First-principles data

compound, space group, case, functional, result
SrAl₂TiO₆, Imm2, under biaxial strain of -2% in the (010) plane, PBE, largest Sr–ligand distance in the first coordination shell 2.460 Å; strain perpendicular to the (010) plane 2.327 %
Sr₂Ca₂As₂O, Cmm2, under biaxial strain of -2% in the (100) plane, r²SCAN, largest Sr–ligand distance in the first coordination shell 2.697 Å; strain perpendicular to the (100) plane 1.204 %
Ba₃SrSn₄O₁₂, Pmm2, uniaxial [100] strain of -1.2%, PBEsol, largest Sr–ligand distance in the first coordination shell 3.241 Å; mean strain normal to the load axis 0.290 %
Sr₂HfRuO₆, C2/m, under biaxial strain of -1% in the (001) plane, PBE, largest Sr–ligand distance in the first coordination shell 3.179 Å; strain perpendicular to the (001) plane 0.924 %
SrZn2N2, P2/m, +1.6% uniaxial strain along [100], r²SCAN, largest Sr–ligand distance in the first coordination shell 3.453 Å; mean strain normal to the load axis -0.434 %
Sr₄Fe₄O₁₁, Cmmm, uniaxial [001] strain of -1%, r²SCAN, largest Sr–ligand distance in the first coordination shell 2.969 Å; mean strain normal to the load axis 0.239 %
SrRuO₃, Imma, under biaxial strain of +1.5% in the (001) plane, PBEsol, largest Sr–ligand distance in the first coordination shell 2.567 Å; strain perpendicular to the (001) plane -1.330 %
BaSrZrHfO6, Pmmm, at 10 GPa, PBEsol, largest Sr–ligand distance in the first coordination shell 2.881 Å; volumetric strain -5.134 %